Computed values

The reaction O-Sn(OMe)3* + H2O → O-Sn(OH)(OMe)2* + MeOH (co-reactant's ligand exchange; following O-H* + Sn(OMe)4 → O-Sn(OMe)3* + MeOH; the grafted Sn is bonded to one O and one OH of the surface) on hydroxylated wurtzite ZnO(0001), OH_br density = 5.6 nm⁻² (br = bridging) (1.08 nm² supercell) was studied in transition-state theory on ωB97M-V//r2SCAN+rVV10 (remark: r2SCAN+rVV10 missed its lab check on barriers; a higher saddle may lie on the way; the barrier may be largely the molecule's release from another site; the polar slab has an unscreened field; the products lie above the transition state), where its log10 r (r in s⁻¹ per free site), from the gas phase at 1 Torr and 200 °C equals 4.8, its log10 r (r in s⁻¹ per free site), from the gas phase at 1 Torr and 300 °C equals 4.3, its log10 r (r in s⁻¹ per free site), from the gas phase at 1 Torr and 400 °C equals 4.0, its log10 of the rate constant in s⁻¹ from the adsorbed state at 100 °C equals 2.4, its log10 of the rate constant in s⁻¹ from the adsorbed state at 200 °C equals 4.9 and its log10 of the rate constant in s⁻¹ from the adsorbed state at 300 °C equals 6.5.
Within transition-state theory on r2SCAN+rVV10, the reaction O-SiHMe(OEt)* + H2O → O-SiHMe(OH)* + EtOH (co-reactant's ligand exchange; following O-H* + SiHMe(OEt)2 → O-SiHMe(OEt)* + EtOH; the grafted Si is bonded to one O of the surface) on hydroxylated α-cristobalite SiO2(101) (single silanols, 4.9 OH/nm²) (cell area 1.63 nm²) (remark: this method missed its lab check on barriers; a higher saddle may lie on the way) is found to have a log10 of the barrier-crossing rate in s⁻¹ per vacant site from the gas phase at 100 °C and 1 Torr of -4.4, a log10 of the barrier-crossing rate in s⁻¹ per vacant site from the gas phase at 200 °C and 1 Torr of -3.4, a log10 of the barrier-crossing rate in s⁻¹ per vacant site from the gas phase at 300 °C and 1 Torr of -2.8, a log10 of the barrier-crossing rate in s⁻¹ per vacant site from the gas phase at 400 °C and 1 Torr of -2.4, a log10 of the rate constant (s⁻¹) for reaction from the adsorbed state at 100 °C of -2.8 and a log10 of the rate constant (s⁻¹) for reaction from the adsorbed state at 200 °C of 0.2.
The etch step (*N)3Si(NH2) + HF(g) → (*N)3SiF + NH3(g) (HF replacing NH2, with a neighbouring group of the surface as the proton's relay) on amorphous Si3N4 with 4.3 NH2 and 4.3 NH per nm² (at the Si that starts bonded to N at 1.72, N at 1.75, N at 1.77 and N at 1.77 Å, whose 1.72 Å bond breaks, 1.16 nm² cell) was studied in transition-state theory on RPBE//r2SCAN+rVV10 (remark: r2SCAN+rVV10 missed its lab check on barriers; its edge-sharing tetrahedra may be unusually reactive; one patch of a glass that a learned potential made; one site of one small amorphous model; the surface is metastable, as it has a lower form), where its log₁₀ of the barrier-crossing rate (s⁻¹ per free site) from the gas phase at 250 °C and 1 Torr equals -6.6, its log₁₀ of the barrier-crossing rate (s⁻¹ per free site) from the gas phase at 600 °C and 1 Torr equals -3.3, its log10 of the rate constant in s⁻¹ for reaction from the adsorbed state at 25 °C equals -12.6, its log10 of the rate constant in s⁻¹ for reaction from the adsorbed state at 250 °C equals -2.0 and its log10 of the rate constant in s⁻¹ for reaction from the adsorbed state at 600 °C equals 3.5.
Within transition-state theory on HSE06-D3(BJ)//r2SCAN+rVV10, the etch step (*Si)Si(OH)3 + HF(g) → *SiH + SiF(OH)3(g) (HF breaking the last Si-Si back bond; once the site has reacted with 2 H2O) on Si(110), with one H on each top Si atom (1.25 nm² cell) (remark: r2SCAN+rVV10 missed its lab check on barriers) is found to have a log₁₀ of the barrier-crossing rate (s⁻¹ per free site) from the gas phase at 25 °C and 1 Torr of -17.9, a log₁₀ of the barrier-crossing rate (s⁻¹ per free site) from the gas phase at 250 °C and 1 Torr of -9.0, a log₁₀ of the barrier-crossing rate (s⁻¹ per free site) from the gas phase at 600 °C and 1 Torr of -4.3, a log10 of the rate constant in s⁻¹ for reaction from the adsorbed state at 25 °C of -15.1, a log10 of the rate constant in s⁻¹ for reaction from the adsorbed state at 250 °C of -3.4 and a log10 of the rate constant in s⁻¹ for reaction from the adsorbed state at 600 °C of 2.9.
The reaction Al(CH3)3(g) → Al(CH3)2* + CH3* (dissociative adsorption) at two atoms of one trimer (bare As and bare As) on bare InAs(111)B surface in its (2×2) phase (1.92 nm² supercell) was studied in transition-state theory on r2SCAN+rVV10 (remark: this method missed its lab check on barriers), where its log10 r (r in s⁻¹ per free site), from the gas phase at 1 Torr and 400 °C equals -5.1, its log10 r (r in s⁻¹ per free site), from the gas phase at 1 Torr and 550 °C equals -4.1, its log10 r (r in s⁻¹ per free site), from the gas phase at 1 Torr and 700 °C equals -3.3, its log10 of the rate constant in s⁻¹ from the adsorbed state at 400 °C equals 2.4, its log10 of the rate constant in s⁻¹ from the adsorbed state at 550 °C equals 4.2 and its log10 of the rate constant in s⁻¹ from the adsorbed state at 700 °C equals 5.5.
The reaction NH3(g) → NH2* + H* (dissociative adsorption; NH2 goes to the In atom and H to the P atom) at the two atoms of one dimer (bare In and bare P) on clean InP(001)-(2×4) mixed-dimer reconstruction (cell area 2.77 nm²) was studied in transition-state theory on RPBE//r2SCAN+rVV10 (remark: r2SCAN+rVV10 missed its lab check on barriers), where its log10 of the barrier-crossing rate in s⁻¹ per vacant site from the gas phase at 400 °C and 1 Torr equals -3.5, its log10 of the barrier-crossing rate in s⁻¹ per vacant site from the gas phase at 550 °C and 1 Torr equals -2.3, its log10 of the barrier-crossing rate in s⁻¹ per vacant site from the gas phase at 700 °C and 1 Torr equals -1.4, its log10 of the rate constant (s⁻¹) for reaction from the adsorbed state at 400 °C equals 3.3, its log10 of the rate constant (s⁻¹) for reaction from the adsorbed state at 550 °C equals 4.9 and its log10 of the rate constant (s⁻¹) for reaction from the adsorbed state at 700 °C equals 6.0.
Within transition-state theory on ωB97M-V//r2SCAN+rVV10, the reaction N2H4(g) + C2H5* → N2H3* + C2H6(g) (exchange with a surface group; the molecule's H atom bonds to the surface group's C atom, and the rest of the molecule stays on the surface) at a surface Ga atom on H-passivated GaN(0001), except at the reaction site (3/4 ML H, with an H-terminated Ga neighbour, 1.05 nm² supercell) (remark: not checked against measurements; the barrier may be largely the molecule's release from another site) is found to have a log10 r (r in s⁻¹ per free site), from the gas phase at 1 Torr and 700 °C of 2.6, a log10 r (r in s⁻¹ per free site), from the gas phase at 1 Torr and 900 °C of 2.5, a log10 r (r in s⁻¹ per free site), from the gas phase at 1 Torr and 1100 °C of 2.5, a log10 of the rate constant in s⁻¹ from the adsorbed state at 700 °C of 4.5, a log10 of the rate constant in s⁻¹ from the adsorbed state at 900 °C of 5.9 and a log10 of the rate constant in s⁻¹ from the adsorbed state at 1100 °C of 7.0.
Within transition-state theory on RPBE//r2SCAN+rVV10, the reaction GeCl4(g) → GeCl3* + Cl* (dissociative adsorption) at the two atoms of one dimer (bare Ge and bare Ge) on otherwise Cl-covered Ge(001) with a (2×1) reconstruction (2.56 nm² supercell) (remark: r2SCAN+rVV10 missed its lab check on barriers) is found to have a log10 r (r in s⁻¹ per free site), from the gas phase at 1 Torr and 300 °C of -7.4, a log10 r (r in s⁻¹ per free site), from the gas phase at 1 Torr and 400 °C of -6.1 and a log10 r (r in s⁻¹ per free site), from the gas phase at 1 Torr and 500 °C of -5.1.
The reaction O-AlMe(OiPr)* + H2O → O-Al(OH)(OiPr)* + CH4 (co-reactant's ligand exchange; following O-H* + AlMe2(OiPr) → O-AlMe(OiPr)* + CH4; the grafted Al is bonded to two O of the surface) on monoclinic ZrO2(-111) bearing 4.5 bridging OH per nm² (hydroxylated) (cell area 1.33 nm²) was studied in transition-state theory on rev-vdW-DF2//r2SCAN+rVV10 (remark: r2SCAN+rVV10 missed its lab check on barriers; a higher saddle may lie on the way; the barrier may be largely the molecule's release from another site), where its log10 of the barrier-crossing rate in s⁻¹ per vacant site from the gas phase at 300 °C and 1 Torr equals 0.0, its log10 of the barrier-crossing rate in s⁻¹ per vacant site from the gas phase at 400 °C and 1 Torr equals 0.2, its log10 of the rate constant (s⁻¹) for reaction from the adsorbed state at 100 °C equals -3.7, its log10 of the rate constant (s⁻¹) for reaction from the adsorbed state at 200 °C equals -0.3, its log10 of the rate constant (s⁻¹) for reaction from the adsorbed state at 300 °C equals 2.0 and its log10 of the rate constant (s⁻¹) for reaction from the adsorbed state at 400 °C equals 3.5.
The reaction O-H* + SiH3Cl → O-SiH3* + HCl (first ligand exchange) on hydroxylated α-Al2O3 (0001) with a bridging OH density of 15.3 nm⁻² (cell area 1.37 nm²) was studied in transition-state theory on r2SCAN+rVV10 (remark: this method missed its lab check on barriers), where its log10 of the barrier-crossing rate in s⁻¹ per vacant site from the gas phase at 100 °C and 1 Torr equals -2.9, its log10 of the barrier-crossing rate in s⁻¹ per vacant site from the gas phase at 200 °C and 1 Torr equals -2.0, its log10 of the barrier-crossing rate in s⁻¹ per vacant site from the gas phase at 300 °C and 1 Torr equals -1.4, its log10 of the barrier-crossing rate in s⁻¹ per vacant site from the gas phase at 400 °C and 1 Torr equals -1.0, its log10 of the rate constant (s⁻¹) for reaction from the adsorbed state at 100 °C equals 2.6 and its log10 of the rate constant (s⁻¹) for reaction from the adsorbed state at 200 °C equals 4.5.
Within transition-state theory on HSE06-D3(BJ)//r2SCAN+rVV10 with a ωB97M-V cluster correction, the reaction SbH3(g) → SbH2* + H* (dissociative adsorption; SbH2 goes to the Sn atom and H to the Ge atom) at the two atoms of one dimer (bare Ge and bare Sn) on otherwise H-covered Ge(001)-2×1 (2.56 nm² cell) (remark: r2SCAN+rVV10 missed its lab check on barriers; one fragment hasn't reached its own site) is found to have a log10 r (r in s⁻¹ per free site), from the gas phase at 1 Torr and 300 °C of 3.8, a log10 r (r in s⁻¹ per free site), from the gas phase at 1 Torr and 400 °C of 3.6, a log10 r (r in s⁻¹ per free site), from the gas phase at 1 Torr and 500 °C of 3.5, a log10 of the rate constant in s⁻¹ from the adsorbed state at 300 °C of 6.8, a log10 of the rate constant in s⁻¹ from the adsorbed state at 400 °C of 7.6 and a log10 of the rate constant in s⁻¹ from the adsorbed state at 500 °C of 8.2.
The ligand transfer F* + Htfac → tfac* + HF (tfac = trifluoroacetylacetonate), which hands tfac to a top Hf atom (originally bonded to 5 F and 3 O) on fluorinated monoclinic HfO2(-111), with 18.3 F per nm² (1.31 nm² cell) was studied in transition-state theory on HSE06-D3(BJ)//r2SCAN+rVV10 (remark: r2SCAN+rVV10 missed its lab check on barriers; the barrier may be largely the molecule's release from another site; the starting site has a lower form; the surface is metastable, as it has a lower form), where its log10 r (r in s⁻¹ per free site) from the gas phase at 1 Torr, 150 °C equals -7.9, its log10 r (r in s⁻¹ per free site) from the gas phase at 1 Torr, 250 °C equals -6.4, its log10 r (r in s⁻¹ per free site) from the gas phase at 1 Torr, 350 °C equals -5.4, its log10 of the rate constant (s⁻¹) from the adsorbed state at 150 °C equals -5.8, its log10 of the rate constant (s⁻¹) from the adsorbed state at 250 °C equals -2.2 and its log10 of the rate constant (s⁻¹) from the adsorbed state at 350 °C equals 0.2.
Within transition-state theory on HSE06-D3(BJ)//r2SCAN+rVV10, the ligand transfer O* + CH3COCl → O-CO(CH3)* + Cl*, which hands Cl to a top Mg atom (originally bonded to 5 O) on clean (100) surface of MgO (1.41 nm² supercell) (remark: not checked against measurements) is found to have a log10 r (r in s⁻¹ per free site) from the gas phase at 1 Torr, 150 °C of 4.7, a log10 r (r in s⁻¹ per free site) from the gas phase at 1 Torr, 250 °C of 3.9, a log10 r (r in s⁻¹ per free site) from the gas phase at 1 Torr, 350 °C of 3.4, a log10 of the rate constant (s⁻¹) from the adsorbed state at 150 °C of 9.5, a log10 of the rate constant (s⁻¹) from the adsorbed state at 250 °C of 10.0 and a log10 of the rate constant (s⁻¹) from the adsorbed state at 350 °C of 10.3.
The reaction OH* + NH3 → NH2* + H2O (surface group's replacement) on OH-covered a-InGaZnO4 with 6.9 OH sites per nm² (cell area 1.16 nm²) was studied in transition-state theory on RPBE//r2SCAN+rVV10 (remark: not checked against measurements; a higher saddle may lie on the way; one patch of a glass that a learned potential made; the barrier may be largely the molecule's release from another site), where its log10 of the barrier-crossing rate in s⁻¹ per vacant site from the gas phase at 200 °C and 1 Torr equals -5.6, its log10 of the barrier-crossing rate in s⁻¹ per vacant site from the gas phase at 300 °C and 1 Torr equals -4.4, its log10 of the barrier-crossing rate in s⁻¹ per vacant site from the gas phase at 400 °C and 1 Torr equals -3.5, its log10 of the rate constant (s⁻¹) for reaction from the adsorbed state at 100 °C equals -1.1, its log10 of the rate constant (s⁻¹) for reaction from the adsorbed state at 200 °C equals 1.7 and its log10 of the rate constant (s⁻¹) for reaction from the adsorbed state at 300 °C equals 3.5.
The ligand transfer F* + AlCl(CH3)2 → Cl* + AlF(CH3)2, which hands Cl to the added Zr atom (originally bonded to 6 F; already with 2 Cl in place of as many F) on β-ZrF4(100) plus one ZrF4 formula unit (1.54 nm² supercell) was studied in transition-state theory on HSE06-D3(BJ)//r2SCAN+rVV10 (remark: r2SCAN+rVV10 missed its lab check on barriers; a higher saddle may lie on the way; a lower path may exist; the barrier may be largely the molecule's release from another site; the products lie above the transition state), where its log10 r (r in s⁻¹ per free site) from the gas phase at 1 Torr, 350 °C equals 2.9, its log10 of the rate constant (s⁻¹) from the adsorbed state at 150 °C equals -1.3, its log10 of the rate constant (s⁻¹) from the adsorbed state at 250 °C equals 1.3 and its log10 of the rate constant (s⁻¹) from the adsorbed state at 350 °C equals 3.1.
Within transition-state theory on rev-vdW-DF2//r2SCAN+rVV10, the reaction CCl4(g) → CCl3* + Cl* (dissociative adsorption; CCl3 goes to the As atom and Cl to the Ga atom) at a threefold atom at the trench's edge and the dimer atom that it bears (bare Ga and bare As) on clean GaAs(001) beta2(2x4) (2.55 nm² supercell) (remark: r2SCAN+rVV10 missed its lab check on barriers; a carrier lies partly on the slab's underside; a spin crossing wasn't calculated; a structure isn't fully relaxed; its electronic state is in doubt; the path was followed in a higher electronic state) is found to have a log10 r (r in s⁻¹ per free site), from the gas phase at 1 Torr and 400 °C of 2.5, a log10 r (r in s⁻¹ per free site), from the gas phase at 1 Torr and 550 °C of 2.5, a log10 r (r in s⁻¹ per free site), from the gas phase at 1 Torr and 700 °C of 2.6, a log10 of the rate constant in s⁻¹ from the adsorbed state at 400 °C of 10.0, a log10 of the rate constant in s⁻¹ from the adsorbed state at 550 °C of 10.4 and a log10 of the rate constant in s⁻¹ from the adsorbed state at 700 °C of 10.8.